First-principles data

Calculations on trigonal In5GaSe3S3 (space group P3m1) ((0001) biaxial strain, ε∥ = +2.25%, ε⊥ = 0) with rVV10 yield a softest optical mode frequency at q = 0 (negative if unstable) of 14.81 1/cm.